With DD-PBE0 on HSE06 geometries, we obtain for N on O's site next to Sc on Hf's site in monoclinic HfO2 (space group P21/c) (charge +1, spin 1/2, on the O site with 3 Hf at a mean 2.08 Å, about C1 symmetry, nucleus: Sc with 6 O at 2.05 to 2.26 Å and 1 N at 2.13 Å, part of the defect, 2.13 Å from the atom with the most spin) a net spin within the atom's Voronoi cell of -0.003 electrons.